Calculated properties

We ran DFT (PBE) on O3 Sc1 Y1 in R32 (remark: doubtful: it includes the strain energy of another functional's geometry) and found that its ΔEf is -3.51 eV per atom. When TlInAs2 in P4/mmm is calculated with DFT (PBE), the ΔEf is 0.10 eV per atom. When Co1 Si1 in Fm-3m is calculated with r2SCAN meta-GGA, the ΔEf is 0.29 eV per atom. Experimentally, Co1 Si1 (FeSi type, P213) has a formation enthalpy of -24 kcal/mol. We ran RPBE on C3 Ge2 Pb5 in P3m1 (remark: doubtful: it includes the strain energy of another functional's geometry) and found that its ΔEf is 1.01 eV per atom.